the Bethe-Salpeter equation (on r2SCAN's bands) gives CsAsSe2 (C2/m) a Bethe-Salpeter binding energy E_b of the first singlet exciton of 1.599 eV, an energy of the first bright exciton relative to the lowest singlet exciton of 763 meV, a total oscillator strength of the first bright excitonic transition of 0.47 per nm³, a lowest bright exciton oscillator strength for optimally polarised light of 1.4 per nm³ and an energy of the lowest singlet exciton relative to the lowest triplet of 441.7 meV.
PBEsol predicts that Ti₄N₅ (titanium nitride) (I4/m, No. 87) has a formation energy per atom of -1.6 eV per atom.
the Wannier-Mott model (on r2SCAN's masses and permittivity) gives Zn2PN3 (Cmc21) a Wannier-Mott exciton radius of 10.4 Å and an excitonic binding energy E_B from the Mott–Wannier model of 0.137 eV.
r2SCAN+rVV10 gives TlTaO₃ (thallium tantalum oxide) (Pm-3m, No. 221) a m_h* along the heaviest direction of 0.513 m0, a splitting between the top two valence bands at the VBM of 2.49 eV and an n-type N_v*K* of 19.9.
r2SCAN predicts that intermetallic MgRh₆Ir (Fm-3m, No. 225) has a theoretical density of 12.46 g/cm^3, a formation energy ΔE_cp relative to the most competing phases of -26 meV per atom, an E_coh of 5.36 eV per atom and a DOS(E_F) of 0.94 per eV per atom.
r2SCAN predicts that intermetallic LiPd₄In₃ (Im-3m, No. 229) has a solar absorptivity of a planar surface of 27 %, a plasmonic quality factor −ε_1/ε_2 at 633 nm of 1.64, a R at 633 nm of 72 %, a visible light transmission (VLT) at 10 nm film thickness of 58 %, a reflectance contrast between polarisations at 633 nm of 0 points and an ω_p,mid/ω_p,max (principal values) of 1.
r2SCAN+rVV10 predicts that Sn₅Sb₄Te₃ (P3m1, No. 156) has a ⟨σ_abs⟩/V over the 700–1350 nm band for a small sphere in H₂O of 1.8 μm² per μm³ and a ⟨σ_abs⟩/V over the 400–700 nm band for a small sphere in H₂O of 7.6 μm² per μm³.
HSE06 predicts that potassium dichloroiodate (Pnma, No. 62) has a calculated lowest direct bandgap of 3.38 eV.